Simulation summary

Q: What does r2SCAN+rVV10 give for tetragonal AlGaAs$_{2}$(001) [zincblende (100)] deposited on tetragonal AgAuF$_{4}$(100)?
A: The ideal work of separation (W$_{sep}$) is 4.12 J/m^2.

Q: What does a learned potential give for amorphous Ge12Sb11Se51.6S25.4?
A: The mean coordination number is 2.361.